WC run on Mo2Cr3C2 (space group C2/m) finished: near-Fermi-level density of states (DOS, window half-width ≈ 0.4 eV) = 0.711 states/eV per atom